First-principles data

1. ZnEt2 adsorbed on bare GaP(110), coverage 0.80 per nm², intact: r2SCAN+rVV10 (remark: at best metastable, as a reacted form is lower in r2SCAN+rVV10) shortest bond from adsorbate Zn to surface Ga 2.78 Å, shortest bond from adsorbate Zn to surface P 2.48 Å, shortest bond from adsorbate C to surface Ga 2.28 Å, largest change in Zn-C bond length on adsorption 0.213 Å, largest change in C-C bond length on adsorption 0.020 Å, largest change in C-H bond length on adsorption 0.010 Å